Task: estimate the DFT (r2SCAN) result for an O atom (bonded to 1 In, 1 Ga and 2 Zn; 3.14 Å from the defect) at an O vacancy holding two H (charge +2; as one H on metal and a hydroxyl; the missing O was bonded to 4 In; nearest metals In at 2.3 Å, In at 2.3 Å, In at 2.3 Å, In at 2.6 Å and Ga at 3.6 Å) in a-InGaZnO4 at a low density of 5.53 g/cm³ (remark: such values missed their lab check; a learned potential made the glass).
Answer: C_Q(¹⁷O) -3.22 MHz and quadrupolar asymmetry parameter ηQ 0.82